Calculated properties

Compound & System & Theory & Remark & Energy of reaction for ligand uptake [eV] \\
\hline
α-AlF3(01-12) at its fivefold site & reaction Al(SCH3)* + F* + CH3SH(g) → Al(SCH3)2* + HF(g) at a top Al atom (originally bonded to 5 F), 1.92 nm² cell & r2SCAN+rVV10 & not checked against measurements; a state may be metastable & 1.14 \\
surface-fluorinated β-Ga2O3(010), 11.6 F nm⁻² & reaction Ga(HCOO)2* + F* + HCOOH(g) → Ga(HCOO)3* + HF(g) at a top Ga atom (originally bonded to 3 F and 2 O), 1.37 nm² cell & r2SCAN+rVV10 & not checked against measurements; a state may be metastable; the surface is metastable, as it has a lower form & 0.09 \\
5-fold site on the GaF3(01-12) surface & reaction Ga* + F* + H(Me2amd)(g) → Ga(Me2amd)* + HF(g) (Me2amd = N,N'-dimethylacetamidinate) at a top Ga atom (originally bonded to 5 F), 2.01 nm² cell & ωB97M-V//r2SCAN+rVV10 & not checked against measurements & -1.61 \\
(10-14) facet of CoCl2 & reaction Co* + pyridine(g) → Co(py)* (py = pyridine) at a top Co atom (originally bonded to 5 Cl), 1.49 nm² cell & ωB97M-V//r2SCAN+rVV10 & not checked against measurements & -1.30 \\
fluorinated (0001)-oriented alpha-phase Al2O3, fluorine areal density 10.2×10¹⁴ cm⁻² & reaction Al* + F* + HI(g) → AlI* + HF(g) at a top Al atom (originally bonded to 3 F and 3 O), in a rebuilt form of the surface, 1.37 nm² cell & rev-vdW-DF2//r2SCAN+rVV10 & not checked against measurements; the starting site has a lower form; the surface has many rebuilt forms, and lower ones may exist & 0.29 \\
(110) ZnF2 with one additional ZnF2 unit & reaction Zn* + F* + Hhfac(g) → Zn(hfac)* + HF(g) at the added Zn atom (originally bonded to 5 F), 1.65 nm² cell & rev-vdW-DF2//r2SCAN+rVV10 & not checked against measurements & -0.73 \\
bare bixbyite In2O3(111) & reaction In(acac)2* + Hacac(g) → In(acac)3* + H* (on O) at a top In atom (originally bonded to 5 O), 1.78 nm² cell & RPBE//r2SCAN+rVV10 & not checked against measurements; a state may be metastable; crowded by its periodic images & 0.00 \\
amorphous AlOF & reaction AlI2* + F* + HI(g) → AlI3* + HF(g) at a top Al atom (originally bonded to 4 F and 2 O), in a rebuilt form of the surface, 1.39 nm² cell & r2SCAN+rVV10 & not checked against measurements; a state may be metastable; one site of one small amorphous model & 1.65 \\
uncovered monoclinic HfO2 (-111) & reaction Hf* + HCOOH(g) → Hf(HCOO)* + H* (on O) at a top Hf atom (originally bonded to 6 O), 1.31 nm² cell & HSE06-D3(BJ)//r2SCAN+rVV10 & not checked against measurements & -2.83 \\
β-ZrF4(100) & reaction Zr(CF3COO)2* + F* + CF3COOH(g) → Zr(CF3COO)3* + HF(g) at a top Zr atom (originally bonded to 6 F), 1.54 nm² cell & RPBE//r2SCAN+rVV10 & not checked against measurements & 0.87 \\
amorphous HfF4 & reaction Hf(acac)* + F* + Hacac(g) → Hf(acac)2* + HF(g) at a top Hf atom (originally bonded to 6 F), 1.39 nm² cell & ωB97M-V//r2SCAN+rVV10 & not checked against measurements; a state may be metastable; one site of one small amorphous model & -0.50 \\
fluorinated rutile SnO2(110), with 9.3 F per nm² & reaction Sn(acac)* + F* + Hacac(g) → Sn(acac)2* + HF(g) at a top Sn atom (originally bonded to 5 O and 1 F), 1.29 nm² cell & rev-vdW-DF2//r2SCAN+rVV10 & not checked against measurements; a state may be metastable; sensitive to the slab's thickness & 1.08 \\
ZnCl2(100) (δ polymorph) & reaction Zn* + en(g) → Zn(en)* (en = ethylenediamine) at a top Zn atom (originally bonded to 4 Cl), 1.82 nm² cell & RPBE//r2SCAN+rVV10 & not checked against measurements & -0.40 \\
F-terminated m-ZrO2(-111) (18.0 F nm⁻²) & reaction Zr(acac)* + F* + Hacac(g) → Zr(acac)2* + HF(g) at a top Zr atom (originally bonded to already come out onto the surface, 6.4 Å from its site, and has 6 F), in a rebuilt form of the surface, 1.33 nm² cell & r2SCAN+rVV10 & not checked against measurements; crowded by its periodic images; includes a rearrangement of the surface; the surface has many rebuilt forms, and lower ones may exist; the surface is metastable, as it has a lower form & -0.70 \\
β-ZrF4 (-111) facet & reaction Zr* + F* + Al(CH3)3(g) → Zr(CH3)* + AlF(CH3)2(g) at a top Zr atom (originally bonded to 6 F), 1.80 nm² cell & HSE06-D3(BJ)//r2SCAN+rVV10 & not checked against measurements & 0.34 \\
unfunctionalized hexagonal La2O3(0001) & reaction La(hfac)* + Hhfac(g) → La(hfac)2* + H* (on O) at a top La atom (originally bonded to 6 O), 1.20 nm² cell & r2SCAN+rVV10 & not checked against measurements & -2.94 \\
uncovered monoclinic ZrO2 (-111) & reaction Zr* + CH3COOH(g) → Zr(CH3COO)* + H* (on O) at a top Zr atom (originally bonded to 6 O), 1.33 nm² cell & rev-vdW-DF2//r2SCAN+rVV10 & not checked against measurements & -2.45 \\
(01-12) facet of InF3 & reaction In(C2H5)2* + F* + C2H6(g) → In(C2H5)3* + HF(g) at a top In atom (originally bonded to 6 F), 1.17 nm² cell & rev-vdW-DF2//r2SCAN+rVV10 & not checked against measurements; a ligand is more a radical than an anion; a state may be metastable; electrons also move or pair; its electronic state is in doubt & 2.84 \\
5-fold site on the ScF3(100) surface & reaction Sc(NMe2)* + F* + HNMe2(g) → Sc(NMe2)2* + HF(g) at a top Sc atom (originally bonded to 5 F), 1.62 nm² cell & ωB97M-V//r2SCAN+rVV10 & not checked against measurements; a state may be metastable & 1.53 \\
(0001) facet of LaF3 & reaction La(NMe2)2* + F* + Ga(NMe2)3(g) → La(NMe2)3* + GaF(NMe2)2(g) at a top La atom (originally bonded to 9 F), 1.33 nm² cell & ωB97M-V//r2SCAN+rVV10 & not checked against measurements; a state may be metastable & 1.47 \\
(110) facet of MgF2 & reaction Mg* + F* + HCOOH(g) → Mg(HCOO)* + HF(g) at a top Mg atom (originally bonded to 5 F), 1.58 nm² cell & ωB97M-V//r2SCAN+rVV10 & not checked against measurements & -0.42 \\
(010) facet of YF3 & reaction Y* + F* + Hacac(g) → Y(acac)* + HF(g) at a top Y atom (originally bonded to 8 F), 1.66 nm² cell & ωB97M-V//r2SCAN+rVV10 & not checked against measurements & -0.19 \\
NiCl2(10-14) & reaction Ni(Me2amd)* + Cl* + H(Me2amd)(g) → Ni(Me2amd)2* + HCl(g) (Me2amd = N,N'-dimethylacetamidinate) at a top Ni atom (originally bonded to 5 Cl), 1.44 nm² cell & r2SCAN+rVV10 & not checked against measurements & 0.29 \\